Computed values

the gas-phase dissociation NI3 → NI2 + I was studied in B2GP-PLYP-D3(BJ)//ωB97X-D3(BJ) (remark: not checked against measurements), where its BDE at 0 K equals 1.08 eV.
the dissociation of gaseous GeF3(NH2) into GeF3 and NH2 was studied in ωB97M-V//ωB97X-D3(BJ) (remark: not checked against measurements), where its BDE at 0 K equals 3.82 eV.
Within CCSD(T)//ωB97X-D3(BJ), RhI3 → RhI2 + I (gas phase) (remark: not checked against measurements; some of this molecule's thresholds have a large triples correction; includes a large, rough spin-orbit shift; a ground state's spin is unsure) is found to have a BDE at 0 K of 1.74 eV.
Within r2SCAN-D4//ωB97X-D3(BJ), the gas-phase dissociation Cu(nacnac)(NH3) → Cu(NH3) + nacnac (nacnac: N,N'-dimethyl-2,4-pentanediiminato) (remark: not checked against measurements) is found to have a BDE at 0 K of 3.76 eV.
the dissociation of gaseous PdO into Pd and O atoms was studied in PBE0-D3(BJ)//ωB97X-D3(BJ) (remark: not checked against measurements), where its BDE at 0 K equals 2.40 eV.
SiF3I → SiF3 + I (gas phase) was studied in ωB97M-V//ωB97X-D3(BJ) (remark: not checked against measurements), where its BDE at 0 K equals 3.38 eV.
the gas-phase dissociation RuMe → Ru + CH3 was studied in ωB97M-V//ωB97X-D3(BJ) (remark: not checked against measurements; an atom's spin-orbit lowering may be too small), where its BDE at 0 K equals 2.35 eV.
Within CCSD(T)//ωB97X-D3(BJ), the gas-phase dissociation SeH(OiPr) → Se(OiPr) + H (remark: not checked against measurements) is found to have a BDE at 0 K of 2.94 eV.
the gas-phase dissociation Si(nPr)Cl → SiCl + nPr was studied in r2SCAN-D4//ωB97X-D3(BJ) (remark: not checked against measurements), where its BDE at 0 K equals 2.70 eV.
the gas-phase dissociation IrF(CO)2 → IrF(CO) + CO was studied in ωB97M-V//ωB97X-D3(BJ) (remark: not checked against measurements; includes a large, rough spin-orbit shift), where its BDE at 0 K equals 2.26 eV.
the gas-phase dissociation MoCp2H → MoCpH + Cp was studied in B2GP-PLYP-D3(BJ)//ωB97X-D3(BJ) (remark: not checked against measurements; a ground state's spin is unsure), where its BDE at 0 K equals 5.24 eV.
Within ωB97M-V//ωB97X-D3(BJ), the gas-phase dissociation GaH2(OEt) → GaH2 + OEt (remark: not checked against measurements; a structure keeps a stray imaginary mode) is found to have a BDE at 0 K of 3.93 eV.
Within ωB97M-V//ωB97X-D3(BJ), the dissociation of gaseous IrCl(PF3)2 into IrCl(PF3) and PF3 (remark: not checked against measurements; includes a large, rough spin-orbit shift) is found to have a BDE at 0 K of 2.33 eV.
the gas-phase dissociation MoMeCl3 → MoMeCl2 + Cl was studied in ωB97M-V//ωB97X-D3(BJ) (remark: not checked against measurements), where its BDE at 0 K equals 3.69 eV.
Within r2SCAN-D4//ωB97X-D3(BJ), the gas-phase dissociation AlMe(NEtMe) → AlMe + NEtMe (remark: not checked against measurements) is found to have a BDE at 0 K of 2.46 eV.
the dissociation of gaseous Ru(CO)(N2) into Ru(CO) and N2 was studied in r2SCAN-D4//ωB97X-D3(BJ) (remark: not checked against measurements), where its BDE at 0 K equals 1.09 eV.
the gas-phase dissociation TiCpH2 → TiH2 + Cp was studied in r2SCAN-D4//ωB97X-D3(BJ) (remark: not checked against measurements), where its BDE at 0 K equals 4.02 eV.
CoI(CO) → Co(CO) + I (gas phase) was studied in B2GP-PLYP-D3(BJ)//ωB97X-D3(BJ) (remark: not checked against measurements), where its BDE at 0 K equals 3.73 eV.
the gas-phase dissociation Zn(nPr) → Zn + nPr was studied in CCSD(T)//ωB97X-D3(BJ) (remark: not checked against measurements), where its BDE at 0 K equals 0.58 eV.
OCH3 → CH3 + O (gas phase) (parent molecule: methoxy radical) was studied in CCSD(T)//ωB97X-D3(BJ) (remark: not checked against measurements), where its BDE at 0 K equals 3.77 eV.
WCl4(OH) → WCl3(OH) + Cl (gas phase) was studied in B2GP-PLYP-D3(BJ)//ωB97X-D3(BJ) (remark: not checked against measurements), where its BDE at 0 K equals 3.29 eV.
As(O)H → AsO + H (gas phase) was studied in PBE0-D3(BJ)//ωB97X-D3(BJ) (remark: not checked against measurements), where its BDE at 0 K equals 2.41 eV.
Within r2SCAN-D4//ωB97X-D3(BJ), the gas-phase dissociation Zn(OSiMe3) → Zn + OSiMe3 (remark: not checked against measurements) is found to have a BDE at 0 K of 2.06 eV.
the gas-phase dissociation GaH2(NHtBu) → GaH(NHtBu) + H was studied in PBE0-D3(BJ)//ωB97X-D3(BJ) (remark: not checked against measurements), where its BDE at 0 K equals 3.31 eV.
Within B2GP-PLYP-D3(BJ)//ωB97X-D3(BJ), the gas-phase dissociation Ni(EtCp)F → NiF + EtCp (remark: not checked against measurements) is found to have a BDE at 0 K of 3.14 eV.
Within PBE0-D3(BJ)//ωB97X-D3(BJ), the gas-phase dissociation SiF4(NMe3) → SiF4 + NMe3 (remark: not checked against measurements) is found to have a BDE at 0 K of 0.48 eV.
the gas-phase dissociation IrF2(NH2) → IrF(NH2) + F was studied in ωB97M-V//ωB97X-D3(BJ) (remark: not checked against measurements; a ground state's spin is unsure), where its BDE at 0 K equals 3.75 eV.
the gas-phase dissociation RuMeF2 → RuF2 + CH3 was studied in CCSD(T)//ωB97X-D3(BJ) (remark: not checked against measurements), where its BDE at 0 K equals 1.99 eV.
Within B2GP-PLYP-D3(BJ)//ωB97X-D3(BJ), the gas-phase dissociation InH2(SiMe3) → InH2 + SiMe3 (remark: not checked against measurements) is found to have a BDE at 0 K of 2.71 eV.
Within ωB97M-V//ωB97X-D3(BJ), LaCl3 → LaCl2 + Cl (gas phase) (remark: not checked against measurements) is found to have a BDE at 0 K of 5.39 eV.
Within PBE0-D3(BJ)//ωB97X-D3(BJ), the dissociation of gaseous GeF4(NH3) into GeF4 and NH3 (remark: not checked against measurements) is found to have a BDE at 0 K of 0.73 eV.
Within r2SCAN-D4//ωB97X-D3(BJ), the dissociation of gaseous Rh(CO)(NH3) into Rh(NH3) and CO (remark: not checked against measurements) is found to have a BDE at 0 K of 3.06 eV.